Simulation summary

La impurity in Al3Ru2 (I4/mmm, #139) (chemical potentials bounded by the elemental phases or spontaneous vacancy formation, competing compounds not considered) was studied in r2SCAN (remark: this method missed its lab check), where its equilibrium activation energy for diffusion by the Ru vacancy mechanism, relative to its most stable site (Ru-rich limit) equals 7.46 eV, its activation energy for Al-vacancy-mediated diffusion at equilibrium under Ru-rich conditions, referenced to the most stable site equals 3.00 eV, its activation energy for Ru-vacancy-mediated diffusion at equilibrium under Al-rich conditions, referenced to the most stable site equals 3.08 eV and its equilibrium activation energy for diffusion by the Al vacancy mechanism, relative to its most stable site (Al-rich limit) equals 5.00 eV.